Calculations on Ta3Nb4Fe (P4/mmm) (spins alternating (100) planes) with r²SCAN (remark: doubtful: it includes the strain energy of another functional's geometry) yield an energy relative to the ferromagnetically initialized state of 79.59 meV per Fe atom. Calculations on ZrTa2Fe3 (P4/mmm) (no spin) with LDA (remark: doubtful: it includes the strain energy of another functional's geometry) yield an energy relative to the ferromagnetically initialized state of 2.02 meV per Fe atom. Calculations on NaFe2BiO6 (R3) (spins alternating (0001) planes) with LDA (remark: doubtful: it includes the strain energy of another functional's geometry) yield an energy relative to the ferromagnetically initialized state of 89.33 meV per Fe atom. Calculations on Cd3Y4Fe2 (P2/m) (no spin) with PBEsol (remark: doubtful) yield an energy relative to the ferromagnetically initialized state of 61.33 meV per Fe atom. With HISS, we obtain for Fe4PdPtB4 (P4/m) (spins alternating (001) planes) (remark: doubtful: it includes the strain energy of another functional's geometry) an energy relative to the ferromagnetically initialized state of -51.30 meV per Fe atom. With TM, we obtain for Y2FeC2 (C2/m) (no spin) (remark: doubtful: it includes the strain energy of another functional's geometry) an energy relative to the ferromagnetically initialized state of 91.61 meV per Fe atom. With HISS, we obtain for Fe6AlGe (P-6m2) (no spin) (remark: doubtful: it includes the strain energy of another functional's geometry) an energy relative to the ferromagnetically initialized state of 2371 meV per Fe atom. With WC, we obtain for BaSr2FeO5 (Immm) (no spin) (remark: doubtful: it includes the strain energy of another functional's geometry) an energy relative to the ferromagnetically initialized state of 680.5 meV per Fe atom. With HSE06, we obtain for Fe2ZnAl (I4/mmm) (spins alternating (110) planes) (remark: doubtful: it includes the strain energy of another functional's geometry) an energy relative to the ferromagnetically initialized state of 222.5 meV per Fe atom. With PBEsol, we obtain for Cs2RbFeF6 (I4/m) (no spin) (remark: doubtful) an energy relative to the ferromagnetically initialized state of 1344 meV per Fe atom. With PBEsol, we obtain for Fe2Pd6Au (Fmmm) (no spin) (remark: doubtful) an energy relative to the ferromagnetically initialized state of 1029 meV per Fe atom. Calculations on FeGe2 (P4/mmm) (spins alternating (001) planes) with WC (remark: doubtful: it includes the strain energy of another functional's geometry) yield an energy relative to the ferromagnetically initialized state of -0.87 meV per Fe atom.